Computed values

## cubic GaS8V4 (No. 216)
rVV10 results
net magnetic moment μ: 0.1 μB/atom
experiment: saturation moment per atom = 0.062 μB

## zincochromite (Cr2O4Zn)
vdW-DF2 results
remark: in its own antiferromagnetic order
net magnetic moment μ: 0.0 μB/atom